First-principles data

Task: estimate the HSE06 on r2SCAN geometries result for an O atom (bonded to 3 Ga; 3.76 Å from the defect) at interstitial H (charge +1; as a hydroxyl; nearest metals Ga at 2.4 Å, Ga at 2.4 Å, Zn at 2.6 Å, Zn at 2.7 Å and In at 2.8 Å) in amorphous In-Ga-Zn oxide (In:Ga:Zn = 1:2:1) (remark: such values missed their lab check; a learned potential made the glass).
Answer: ¹⁷O C_Q 6.48 MHz